crystal; symmetry; method; remark; formation energy [eV per atom]
IrN2; P2_1/c; HSE06; doubtful: it includes the strain energy of another functional's geometry; 0.34
TiVWMn; F-43m; PBEsol; -; -0.13